Simulation summary

ZrO2:Mg (6.25 cat%) in the monoclinic P21/c phase with compensating V_O on 3.12% of sites, epitaxially strained to the (001) plane of the polar phase at -2% biaxial strain, in its own lowest-energy orientation, single Zr30Mg2O62 SQS by r2SCAN+rVV10 → effective coordination of Mg atoms 5.8, average bond length lav of Mg 2.093 angstrom, effective coordination of Zr atoms 6.5, average bond length lav of Zr 2.116 angstrom, effective coordination of O atoms 3.4, average bond length lav of O 2.116 angstrom
MgO:Ca (rock salt, 8 Ca_Mg in 16 f.u.), one SQS supercell relaxed to zero stress, P1 symmetry by r2SCAN+rVV10 (remark: not checked against measurements) → Mg-site ECoN 5.8, maximum displacement of magnesium atoms from their ideal sites 0.12 angstrom, maximum displacement of oxygen atoms from their ideal sites 0.18 angstrom
monoclinic (P21/c) Hf0.5Zr0.5O2 with Mg on 3.12% of the cation sites and compensating vacancies on 1.56% of the O sites, stress-free, one quasi-random Zr16Hf15MgO63 cell by r2SCAN+rVV10 → effective coordination of Mg atoms 5.8, average bond length lav of Mg 2.121 angstrom, effective coordination of Hf atoms 6.7, average bond length lav of Hf 2.124 angstrom, effective coordination of Zr atoms 6.6, average bond length lav of Zr 2.137 angstrom
polar orthorhombic (Pca21) Hf0.5Zr0.5O2 with Mg on 6.25% of the cation sites and compensating vacancies on 3.12% of the O sites, 0 GPa, Hf15Zr15Mg2O62 quasirandom supercell, single configuration by r2SCAN+rVV10 → effective coordination of Mg atoms 5.2, average bond length lav of Mg 2.079 angstrom, effective coordination of Hf atoms 6.6, average bond length lav of Hf 2.123 angstrom, effective coordination of Zr atoms 6.6, average bond length lav of Zr 2.141 angstrom
t-phase ZrO2 (P42/nmc) with 3.12% Mg (cation-site basis) and 1.56% compensating O vacancies (O-site basis), epitaxially strained to the (111) plane of the polar phase at +1% biaxial strain, in its own lowest-energy orientation, single Zr31MgO63 SQS by r2SCAN+rVV10 → effective coordination of Mg atoms 4.7, average bond length lav of Mg 2.063 angstrom, effective coordination of Zr atoms 6.5, average bond length lav of Zr 2.151 angstrom, effective coordination of O atoms 3.3, average bond length lav of O 2.149 angstrom
anatase TiO2 supercell of 16 formula units with 1 Mg and 2 Ta substituting for Ti, lowest in energy of the arrangements tried, relaxed to σij = 0, P-4m2 space group by r2SCAN+rVV10 (remark: not checked against measurements) → Mg-site ECoN 5.7, maximum displacement of magnesium atoms from their ideal sites 0.00 angstrom, mean distance between tantalum and its coordinating neighbours 1.969 angstrom, shortest nearest-neighbour bond length at Ta sites 1.923 angstrom, Ta-site ECoN 5.9, maximum displacement of tantalum atoms from their ideal sites 0.04 angstrom
Mg-doped orthorhombic Pbcn HfO2 with 3.12% of cation sites doped and charge-compensating O vacancies on 1.56% of O sites, epitaxially strained to the (001) plane of the polar phase at -2% biaxial strain, in its own lowest-energy orientation, single Hf31MgO63 SQS by r2SCAN+rVV10 → effective coordination of Mg atoms 4.9, average bond length lav of Mg 2.023 angstrom, effective coordination of Hf atoms 5.7, average bond length lav of Hf 2.071 angstrom, effective coordination of O atoms 2.9, average bond length lav of O 2.070 angstrom
wz-Al0.75Sc0.25N:Mg,Si with 8.33% Mg and 8.33% Si as percentages of all cation sites, 0 GPa, Al28Sc12Si4Mg4N48 quasirandom supercell, single configuration by r2SCAN+rVV10 → effective coordination of Mg atoms 4.0, average bond length lav of Mg 2.058 angstrom, effective coordination of N atoms 3.6, average bond length lav of N 1.917 angstrom
rutile TiO2 with 1 Ti replaced by Mg and 1 oxygen vacancy in a supercell of 12 formula units, most stable configuration found, stress-free, Pm symmetry by r2SCAN+rVV10 (remark: not checked against measurements) → Mg-site ECoN 5, maximum displacement of magnesium atoms from their ideal sites 0.12 angstrom, maximum displacement of oxygen atoms from their ideal sites 0.17 angstrom
(Mg, H) co-doped rutile TiO2 (1 Ti-site Mg and 2 interstitial H in 8 f.u.), most stable of the configurations tested, unstressed, monoclinic Cm by r2SCAN+rVV10 (remark: not checked against measurements) → Mg-site ECoN 6, maximum displacement of magnesium atoms from their ideal sites 0.01 angstrom, maximum displacement of oxygen atoms from their ideal sites 0.26 angstrom, mean distance between hydrogen and its coordinating neighbours 0.980 angstrom, shortest nearest-neighbour bond length at H sites 0.980 angstrom, H-site ECoN 1
HfO2:Mg (9.38 cat%) in the monoclinic P21/c phase with compensating V_O on 4.69% of sites, 0 GPa, Hf29Mg3O61 quasirandom supercell, single configuration by r2SCAN+rVV10 → effective coordination of Mg atoms 5.7, average bond length lav of Mg 2.107 angstrom, effective coordination of Hf atoms 6.5, average bond length lav of Hf 2.115 angstrom, effective coordination of O atoms 3.4, average bond length lav of O 2.116 angstrom